Computed values

DFT-r2SCAN predicts that RuNiAl2 (P4/mmm) (+3% (001) biaxial strain) has a density of electronic states g(E) within roughly 0.2 eV on either side of the Fermi level of 0.315 states/eV per atom, a mean carrier speed at the Fermi energy of 5.830 10⁵ m/s, an E_strain of 25.00 meV/atom and an average of the two in-plane principal stresses (tension taken as positive) of 10.38 GPa.